DFT results

Boltzmann equation in r²SCAN+U, with Sc's mass set to 88.9 predicts that V2ScYO8 [I-4m2, tetragonal] (temperature: 300, mass of: Sc, mass: 88.9) has an off-diagonal fraction of the phonon thermal conductivity at room temperature in an r2SCAN+U BTE calculation with the mass of one atomic species changed of 24.00 %, a 4ph share of the total scattering rate of heat-carrying phonons at room temperature (r2SCAN+U phonon BTE, mass substitution on one element) of 16.0 %, a phonon mean free path at 50% cumulative lattice thermal conductivity at room temperature (BTE, r2SCAN+U, one element's mass changed) of 4.4 nm, a κ_lat(300 K) along the a axis from the BTE with r2SCAN+U force constants and mass substitution on one element of 2.41 W/(m K), a lattice thermal conductivity along the b axis at room temperature (BTE, r2SCAN+U) with the atomic mass of one element modified of 2.41 W/(m K) and a r²SCAN+U Boltzmann transport lattice thermal conductivity κ_lat along c at room temperature with one element assigned a different mass of 2.70 W/(m K).

Boltzmann equation in r²SCAN+U, with Ga's mass set to 54.9 predicts that wolframite-type TaGaO4 (temperature: 300, grain: 50, mass of: Ga, mass: 54.9) has an off-diagonal fraction of the phonon thermal conductivity at room temperature in an r2SCAN+U BTE calculation with the mass of one atomic species changed of 4.73 %, a 4ph share of the total scattering rate of heat-carrying phonons at room temperature (r2SCAN+U phonon BTE, mass substitution on one element) of 3.3 %, a phonon mean free path at 50% cumulative lattice thermal conductivity at room temperature (BTE, r2SCAN+U, one element's mass changed) of 39.0 nm, a κ_lat(300 K) along the a axis from the BTE with r2SCAN+U force constants and mass substitution on one element of 10.02 W/(m K), a lattice thermal conductivity along the b axis at room temperature (BTE, r2SCAN+U) with the atomic mass of one element modified of 6.92 W/(m K) and a r²SCAN+U Boltzmann transport lattice thermal conductivity κ_lat along c at room temperature with one element assigned a different mass of 11.71 W/(m K).

Boltzmann equation in r²SCAN+U, with O's mass set to 4 predicts that ceria (CeO2) [Fm-3m, cubic] (temperature: 300, mass of: O, mass: 4.0) has an off-diagonal fraction of the phonon thermal conductivity at room temperature in an r2SCAN+U BTE calculation with the mass of one atomic species changed of 2.78 %, a 4ph share of the total scattering rate of heat-carrying phonons at room temperature (r2SCAN+U phonon BTE, mass substitution on one element) of 5.1 %, a phonon mean free path at 50% cumulative lattice thermal conductivity at room temperature (BTE, r2SCAN+U, one element's mass changed) of 24.1 nm, a κ_lat(300 K) along the a axis from the BTE with r2SCAN+U force constants and mass substitution on one element of 25.63 W/(m K), a lattice thermal conductivity along the b axis at room temperature (BTE, r2SCAN+U) with the atomic mass of one element modified of 25.63 W/(m K) and a r²SCAN+U Boltzmann transport lattice thermal conductivity κ_lat along c at room temperature with one element assigned a different mass of 25.63 W/(m K).

Boltzmann equation in r²SCAN+U, with Zn's mass set to 25 gives LiNbO3-type ZnTiO3 [R3c] (temperature: 300, mass of: Zn, mass: 25.0) an off-diagonal fraction of the phonon thermal conductivity at room temperature in an r2SCAN+U BTE calculation with the mass of one atomic species changed of 10.51 %, a 4ph share of the total scattering rate of heat-carrying phonons at room temperature (r2SCAN+U phonon BTE, mass substitution on one element) of 10.3 %, a phonon mean free path at 50% cumulative lattice thermal conductivity at room temperature (BTE, r2SCAN+U, one element's mass changed) of 22.1 nm, a κ_lat(300 K) along the a axis from the BTE with r2SCAN+U force constants and mass substitution on one element of 6.24 W/(m K), a lattice thermal conductivity along the b axis at room temperature (BTE, r2SCAN+U) with the atomic mass of one element modified of 6.24 W/(m K) and a r²SCAN+U Boltzmann transport lattice thermal conductivity κ_lat along c at room temperature with one element assigned a different mass of 7.17 W/(m K).

Boltzmann equation in r²SCAN+U, with Rh's mass set to 69.7 gives delafossite RhCuO2 (temperature: 300, mass of: Rh, mass: 69.7) an off-diagonal fraction of the phonon thermal conductivity at room temperature in an r2SCAN+U BTE calculation with the mass of one atomic species changed of 0.09 %, a 4ph share of the total scattering rate of heat-carrying phonons at room temperature (r2SCAN+U phonon BTE, mass substitution on one element) of 19.5 %, a phonon mean free path at 50% cumulative lattice thermal conductivity at room temperature (BTE, r2SCAN+U, one element's mass changed) of 75.4 nm, a κ_lat(300 K) along the a axis from the BTE with r2SCAN+U force constants and mass substitution on one element of 78.68 W/(m K), a lattice thermal conductivity along the b axis at room temperature (BTE, r2SCAN+U) with the atomic mass of one element modified of 78.68 W/(m K) and a r²SCAN+U Boltzmann transport lattice thermal conductivity κ_lat along c at room temperature with one element assigned a different mass of 68.32 W/(m K).

Boltzmann equation in r²SCAN+U, with Ga's mass set to 52 gives VGaO4 [Cmcm, orthorhombic] (temperature: 300, mass of: Ga, mass: 52.0) an off-diagonal fraction of the phonon thermal conductivity at room temperature in an r2SCAN+U BTE calculation with the mass of one atomic species changed of 2.74 %, a 4ph share of the total scattering rate of heat-carrying phonons at room temperature (r2SCAN+U phonon BTE, mass substitution on one element) of 3.7 %, a phonon mean free path at 50% cumulative lattice thermal conductivity at room temperature (BTE, r2SCAN+U, one element's mass changed) of 46.3 nm, a κ_lat(300 K) along the a axis from the BTE with r2SCAN+U force constants and mass substitution on one element of 16.45 W/(m K), a lattice thermal conductivity along the b axis at room temperature (BTE, r2SCAN+U) with the atomic mass of one element modified of 12.57 W/(m K) and a r²SCAN+U Boltzmann transport lattice thermal conductivity κ_lat along c at room temperature with one element assigned a different mass of 11.73 W/(m K).